Calculated properties

At the r2SCAN on HSE06 geometries level, Ge on Si's site in β-Si3N4 (space group P63/m) (charge -1, spin 1/2, about Cs symmetry, nucleus: N with 3 Si at 1.74 Å, 3.0 Å from the atom with the most spin) (remark: this charge is never the stable one) shows a CQ(¹⁴N) of -2.24 MHz and a site spin magnetisation (Voronoi-cell integration) of 0.034 electrons.